aqueous half-reaction [Cu(C6H5N3)(H2O)5]²⁺ + e⁻ ⇌ [Cu(C6H5N3)(H2O)2]⁺ + 3 H2O, ligand, in any protonation state: benzotriazole / PBE0-D3(BJ)/SMD//B3LYP-D4 with no outer waters and a literature proton hydration energy (remark: the same calculation in ωB97M-V/SMD missed its lab check; the method's mean absolute error on like measurements is 0.38 V; a structure keeps a stray imaginary mode) / E° vs SHE: 0.73 V